{"formula": "amorphous Si3N4 with 4.3 NH2 and 4.3 NH per nm², carrying the product of Ru(dmbd)(CO)3 → Ru(dmbd)(CO)2* + CO", "case": "reaction Ru(dmbd)(CO)2* + H2 → RuH(CO)2(dmbd·H)*, 1.16 nm² cell", "xc": "HSE06-D3(BJ)//r2SCAN+rVV10", "remark": "not checked against measurements; a higher saddle may lie on the way; its edge-sharing tetrahedra may be unusually reactive; one patch of a glass that a learned potential made; the slab has a lower form", "activation barrier (from the adsorbed state) [eV]": 0.86, "transition-state energy (relative to the separated reactants) [eV]": 0.76}
{"formula": "bismuth iodide (Bi₉I₂)", "sg": "P2₁/m", "case": "DFT-r2SCAN optimised structure, b0 < a0 < c0", "xc": "HSE06 + Boltzmann transport with a constant mean free path", "remark": "not checked against measurements; without dispersion, so weakly bound layers or chains may lie too far apart", "transverse orbital magnetoresistance Δρ/ρ (averaged over three axes, with field times mean free path at 100 T nm) [%]": 3.8, "transverse orbital magnetoresistance Δρ/ρ (averaged over three axes, with field times mean free path at 1000 T nm) [%]": 99, "longitudinal orbital magnetoresistance Δρ/ρ (averaged over three axes, with field times mean free path at 100 T nm) [%]": 2.3, "longitudinal orbital magnetoresistance Δρ/ρ (averaged over three axes, with field times mean free path at 1000 T nm) [%]": 42}